Calculated properties

Ti on Al's site near the interface of amorphous Al2O3 on amorphous InGaZnO4 (1.3 Å into the amorphous Al2O3 from interface 1) was studied in HSE06 (remark: one site in one model; shallow levels aren't counted), where its Fermi-level-independent charge state in the band gap of amorphous InGaZnO4 equals 1 e.